Simulation summary

* reaction Si(SiH3)(OH)2-SiH3 + HF2⁻ (Si-Si cleavage, aqueous, Si cluster model), no extra explicit waters, [etchant] = 1 mol/L, by an associative mechanism: PBE0-D3(BJ)/SMD//B3LYP-D4 (remark: this method missed its lab check; with so few waters the separated reactants lie too high, so the etchant seems too reactive) G(reactant complex) − G(separated reactants) at 25 °C -4.9 kJ/mol, first transition-state free energy referenced to the reactants at infinite separation (silicon–fluorine bond formation, 25 °C) 33.3 kJ/mol, ΔG_IM relative to the sum of the isolated reactants (adduct intermediate, T = 25 °C) 19.5 kJ/mol, G(TS2) − G(separated reactants) for Si–Si breaking with 2 H transfers at 25 °C 39.3 kJ/mol, ΔG of the product complex vs. separated reactants (25 °C) -105.4 kJ/mol
* O vacancy with added H near the interface of monoclinic HfO2(001) on amorphous SiO2, located in the monoclinic-phase HfO2, 0.5 Å off interface #2: HSE06 hybrid DFT (remark: one site in one model; not checked against measurements) binding energy of H relative to a free H atom (positive if bound), charge state 0 before and after binding 2.15 eV, binding energy of H relative to a free H atom (positive if bound), charge state -1 before and after binding 3.43 eV, binding energy (positive if bound) relative to a free H atom (Fermi level at the CBM of monoclinic HfO2) 3.43 eV
* (100) surface of Si0.5Ge0.5 in the 2×1 reconstruction with one H at each end of every dimer, etch step (*Ge)2(*GeH)SiF + HF(g) + H2O(g) → (*Ge)(*GeH)SiF2 + *GeH + H2O(g) (HF breaking the Si-Ge back bond, with H2O as the proton's relay), at the Si atom initially bonded to one F (1.61 Å) and three Ge (2.38, 2.39, 2.45 Å), 2.39 Å bond cleaved, 1.22 nm² surface cell: r²SCAN+rVV10 (remark: one random arrangement of the alloy; the saddle covers only a later part of the step) Si-F distance at the transition state (a bond that the reaction forms) 1.65 Å, O-H distance at the transition state (a bond that the reaction forms) 0.99 Å, Ge-H distance at the transition state (a bond that the reaction forms) 1.97 Å, scissile F–H bond length in the transition structure 1.67 Å, scissile O–H bond length in the transition structure 1.11 Å, scissile Si–Ge bond length in the transition structure 3.22 Å
* MgZn3Se4 (P-43m), Pd on Mg's site, an ordered alloy, in the growth that favours it most, with chemical potentials relative to the elements of -0.17 eV for Pd and -2.34 eV for Mg: r²SCAN with HSE06 band edges (remark: not checked against measurements) formation energy at the VBM for charge state +1 0.79 eV, formation energy at the VBM for charge state 0 1.55 eV, formation energy at the VBM for charge state -1 3.14 eV, formation energy at the VBM for charge state -2 5.79 eV, formation energy for E_F in the middle of the band gap 1.55 eV
* aqueous cleavage of the Si-C bond of Si(OH)2F-CH2SiH3 (a cluster model of SiC or SiCO) by water (helped by ethylenediamine), extra explicit waters: 3, etchant: 1 M, mechanism: associative: B3LYP-D4/C-PCM (remark: this method missed its lab check) Gibbs free energy at 25 °C of the upper point relative to the lower point (points taken from the ωB97M-V barrier) 116.6 kJ/mol
* amorphous InGaZnO_x (In/Ga/Zn molar ratio 3/1/1), O atom (bonded to 2 In and 1 Ga; 3.24 Å from the defect) at an O vacancy with one H 2.9 Å away (charge -1; as H on metal; the missing O was bonded to 2 In, 1 Ga and 1 Zn; the metals nearest to the vacant site are In at 1.4 Å, Ga at 1.7 Å, In at 2.5 Å, Zn at 2.5 Å and In at 3.6 Å): LAK on r²SCAN geometries (remark: such values missed their lab check; a learned potential made the glass; metals trap two of the electrons, and in HSE06 such forms are almost never as stable as charge +1) ¹⁷O quadrupole coupling constant (C_Q) 4.39 MHz
* non-crystalline ZrO2 layer over a non-crystalline Al2O3 underlayer, Zr atom (bonded to 6 O at 2.08 to 2.22 Å and 1 H at 2.15 Å; bonded to the added H; 4.8 Å into the amorphous ZrO2 from the interface) at interstitial H (charge -1; 4.0 Å into the amorphous ZrO2 from the interface) in a stack: PBEsol ΔSCF on HSE06 geometries (remark: atoms' shifts narrowly missed their lab check; one small model of the interface; includes a wider rearrangement of the stack) Zr 3d binding energy shift relative to the average inside the defect-free amorphous ZrO2 -0.21 eV, initial-state part of ΔE_B(Zr 3d) w.r.t. the mean E_B of interior sites in amorphous ZrO2 with the defect absent -0.11 eV, final-state relaxation component of the zirconium 3d photoemission shift from the average line inside the amorphous ZrO2 before the defect is introduced -0.10 eV
* Cu2O (Pn-3m), H–vacancy complex (H(i)–Va(Cu)), charge state 0, C_3v symmetry: r2SCAN meta-GGA (remark: may depend on the cell's size and k-points) bond length r(H–O) in the defect centre 1.030 Å, H···A distance (A = nearest acceptor faced by the defect H, here O) 1.572 Å, total spin moment m_spin 0 Bohr magnetons
* amorphous ternary oxide containing indium and gallium in a mole ratio of 1 to 5, Ga atom (neighbours O at 1.79, 1.85 and 2.00 Å; H at 1.52 Å; nearest metal Ga at 3.18 Å; 1.52 Å from the defect) at an O vacancy holding one H (charge -1; as H on metal; the missing O was bonded to 1 In and 2 Ga; nearest metals Ga at 1.8 Å, In at 2.1 Å, Ga at 2.1 Å, Ga at 3.4 Å and Ga at 3.6 Å): LAK ΔSCF on r²SCAN geometries (remark: not checked against measurements; a learned potential made the glass; metals trap two of the electrons, and in HSE06 such forms are almost never as stable as charge +1; without the cell's charged background, about 0.2 eV higher per unit of positive charge) Ga 2p core-level binding energy shift relative to the Ga average in the defect-free film -1.00 eV
* MgO (Fm-3m), B on Mg's site next to a vacancy of O, charge 0, spin 1/2, about Cs symmetry, nucleus: O with 1 B at 1.50 Å and 5 Mg at 2.09 to 2.40 Å, 1.5 Å from the atom with the most spin, mean of 2 alike: HSE06 hybrid DFT isotropic hyperfine parameter a for ¹⁷O -19.1 MHz, ¹⁷O anisotropic HFCC A_aniso (A∥ = A_iso + 2A_aniso) -6.32 MHz, e²qQ/h for ¹⁷O -4.06 MHz, electric field gradient asymmetry parameter 0.29, integrated spin magnetization in the atom's Voronoi volume 0.026 electrons, integrated s spin density inside the atomic PAW sphere 0.002 electrons
* Ta(NtBu)(NEt2)3 adsorbed on a free monolayer of h-BN, 0.74 intact molecules per nm²: r²SCAN+rVV10 shortest nonbonded H···B distance between adsorbate H and surface B 2.54 Å
* [Cd(C3H2O4)2(H2O)3]2− in water, octahedral, singlet, ligand bound by 3 carboxyl O; ligand, in any protonation state: malonate: B3LYP-D4/C-PCM with no outer waters largest harmonic vibrational wave number ν̃ 3833 1/cm
* C (Fd-3m), Be on C's site, charge +1, 3 unpaired electrons, no free-carrier scattering, 1e20 defects/cm³, 300 K, relaxation-time approximation: r²SCAN + T-matrix and Boltzmann transport (remark: this method missed its lab check on dopants that give free carriers; leaves out scattering by the defect's spin or reorientation) frequency at which the cumulative κ_L reaches 50% of its total 7.3 THz, phonon mean-free-path threshold below which 50% of heat conduction occurs 950 nm
* ordered Hf0.5Zr0.5O2 (Pc), Ti dopant on a Hf site, total spin moment of 1 μB in the +1 charge state and 0 μB in the 0 charge state: r2SCAN meta-GGA (remark: the same atoms are lower as another defect; one charge would lose its carrier to a band; such energies were too low in their lab check) vertical optical emission energy, conduction band to defect, charge +1 before capture 3.42 eV
* pristine monoclinic ZrO2(-111), etch step *OH + *OH → *O + H2O(g) (H2O forming from OH and a neighbouring OH; once the site has reacted with 2 HCl), 1.33 nm² surface cell: RPBE//r²SCAN+rVV10 (remark: not checked against measurements; a better way to the gas may need less; the initial surface may have a lower form) E_a,overall (largest rise from any state to a later one, incl. desorption) 1.89 eV
* 3-atom platinum cluster supported on β-Si3N4(10-10) bearing 4.5 NH2 and 4.5 NH per square nanometre, adsorption only, no surface reaction: DFT (PBEsol) (remark: the same calculation in r2SCAN+rVV10 missed its lab check; may include a change of the surface itself) heaped or upright form energy, taken relative to the flat-lying form 0.38 eV
* Li+Ga co-substituted ZnO in the zinc blende structure (cation site fractions: Li 25%, Ga 25%), stress-free, Zn24Li12Ga12O48 SQS supercell, one configuration: r²SCAN+rVV10 ECN of O 3.8, average bond length of O 1.923 Å
* Bi3SbTe6 (R-3m), Ge on Te's site, an ordered alloy, on the 6c site with 3 Bi neighbours at a mean 3.07 Å: DD-RSH-CAM (remark: a charge may not be stable; spin-orbit coupling matters here, and is left out; this method missed its lab check) trap level E_t − E_v (+4/-2) 0.09 eV, trap depth E_c − E_t (+4/-2) 0.47 eV
* clean Ta(110) surface, C atom (in C5MoO5; bonded to O and Mo, and to 3 Ta of the surface; one of 3 alike) of the adsorbed product of the step Mo(CO)6 → Mo(CO)5* + CO*, coverage = 0.81/nm2: PBEsol ΔSCF on r²SCAN+rVV10 geometries (remark: its lab check passed, but had no case like this; the product may have lower forms) C 1s binding energy (referenced to the Fermi level, calibrated to one measured line) 284.65 eV
* Zn-doped 3C-SiC (F-43m) with 6.25% of the C sites substituted (3.0×10²¹ cm⁻³), neutral dopants on a regular lattice, r2SCAN cell of the dopant-free crystal, SOC off: HSE06 on r²SCAN geometries (remark: not checked against measurements) theoretical band gap E_g of the undoped host 2.223 eV
* bare Al(111), reaction C5H5* + H* → CpH (ligand's removal by adsorbed hydrogen; following CpH → C5H5* + H*), 1.10 nm² cell: RPBE//r²SCAN+rVV10 (remark: not checked against measurements) reaction energy to the separated products -0.57 eV, surface reaction energy excluding product desorption -0.32 eV, energy needed to release the adsorbed product into the gas phase -0.24 eV
* TiCl4* → TiCl3* + Cl* over Al-terminated Al3Ti(110) in the presence of 5.7 C2H5 per nm², surface cell area 1.4 nm²: RPBE//rev-vdW-DF2 (remark: the program warned about an electronic state; the layer rearranges into a higher form than its reference, and a lower one may exist; only an estimate, as no saddle converged; it binds differently on the clean surface) change in apparent activation energy relative to the clean surface, both measured from the gas phase 2.92 eV
* reaction W((CH3)3CN)2(N(CH3)2)2(g) + 2 NH3(g) → W(s) + 3 HN(CH3)2(g) + 3 CH3NCH2(g): ωB97M(2) with measured sublimation enthalpies (remark: the same calculation in ωB97M-V missed its lab check) ΔH_rxn(298 K) 5.28 eV
* amorphous In-Zn oxide (In:Zn = 2:1), O atom (bonded to 3 In and 1 Zn at 2.18 to 2.28 Å), defect-free, quenched sample 5: r2SCAN meta-GGA (remark: such values missed their lab check; a learned potential made the glass) ¹⁷O quadrupole coupling constant (C_Q) 2.78 MHz, quadrupolar asymmetry parameter η_Q 0.77
* a single W adatom on Cu(111) with Co in a quarter of its top layer: r²SCAN+rVV10 (remark: not checked against measurements; the adatom is metastable, as it's lower once it enters or rearranges the surface; the added element's arrangement is assumed) surface migration energy by the hopping mechanism, easiest direction 1.014 eV, exchange-mechanism migration barrier of the adatom at the surface 1.042 eV
* adsorbed SiH4 on CoSi(100) (mixed Co/Si termination, 13.7 Si/nm² preadsorbed), surface cell area 1.17 nm²: r²SCAN+rVV10//rev-vdW-DF2 (remark: the same calculation in rev-vdW-DF2 missed its lab check on clean surfaces; the slab's lower magnetic state isn't used) ΔE_ads (negative for stable adsorption) -0.26 eV
* non-crystalline Al2O3 layer over a non-crystalline SiO2 underlayer, O atom (bonded to 2 Al at 1.71 to 1.72 Å with an angle of 167°; 3.3 Å from the defect's centre; 4.7 Å into the amorphous Al2O3 from the interface) at an O vacancy with added 2 H (charge +4; 2.0 Å into the amorphous Al2O3 from the interface) in a stack: r²SCAN ΔSCF on HSE06 geometries (remark: atoms' shifts narrowly missed their lab check; one small model of the interface; includes a wider rearrangement of the stack; an unsure alignment; atoms move off their sites; the passivant doesn't stay bonded at the defect) O 1s BE shift vs. the same atom without the defect 2.45 eV
* hydroxylated (-111) surface of monoclinic HfO2 with 2.3 terminal and 2.3 bridging OH groups per nm², surface O atom (bonded to H and 2 Hf; 0.3 Å below the adsorbate-free surface's top heavy atom) beside the adsorbed product of the step O-Hf(OtBu)3* + H2O → O-Hf(OH)(OtBu)2* + tBuOH (earlier: Hf(OtBu)4 binds at O-H and loses OtBu as tBuOH), coverage = 0.76/nm2: r²SCAN+rVV10 (remark: the product may have lower forms) r(O-H) 0.96 Å, minimum O–Hf bond length 2.20 Å, distance from O to its farthest bonded Hf neighbor 2.31 Å
* TiN(111) slab capped by a complete layer of NH in place of the next N plane, F atom (bonded to B; accepting an H bond from N; one of 3 alike) of intact adsorbed BF3, coverage = 1.08/nm2: r²SCAN ΔSCF on r²SCAN+rVV10 geometries (remark: not checked against measurements; an idealized termination) ΔBE(F 1s) vs. F bonded to B in BF3(g) (adsorbate-free surface work function Φ added) -6.61 eV, F 1s BE shift, initial-state part (adsorbate-free surface WF added, reference: F bonded to B in gas-phase BF3) -3.98 eV, electronic relaxation part of the work-function-corrected fluorine 1s XPS shift vs. F attached to B in BF3 vapour (Φ of the adsorbate-free surface added) -2.63 eV
* cubic Y2O3 (Ia-3), interstitial O next to interstitial O, charge 0, C1 symmetry: HSE06 at r²SCAN's lattice shortest O–O bond length at the defect 1.440 Å, d(O–O), 2nd shortest at the defect 1.447 Å
* amorphous ternary oxide containing indium and gallium in a mole ratio of 3 to 1, Ga atom (bonded to 4 O; 3.73 Å from the defect) at an O vacancy holding two H (charge 0; as two H on metals; the missing O was bonded to 2 In and 2 Ga; nearest metals Ga at 1.8 Å, In at 2.3 Å, Ga at 2.5 Å, In at 2.6 Å and Ga at 3.5 Å): r2SCAN meta-GGA (remark: not checked against measurements; a learned potential made the glass; with the core hole its sign may differ) initial-state ΔBE(Ga 1s) vs. the Ga mean in the defect-free film -0.33 eV, initial-state contribution to the Ga 1s binding energy shift, referenced to the same atom with no defect present -0.03 eV
* the aqueous cleavage of the Si-O bond of SiF3-OSiH3 (a cluster model of SiO2) by HF2⁻, 1 further explicit water, etchant at 1 mol/L, associative path: r²SCAN-D4/SMD//B3LYP-D4 (remark: this method missed its lab check; no saddle was found, so a constrained structure stands in for it; with so few waters the separated reactants lie too high, so the etchant seems too reactive) ΔG_TS1 referenced to the separate reactants (Si–F bond making and H transfer, T = 25 °C) 24.3 kJ/mol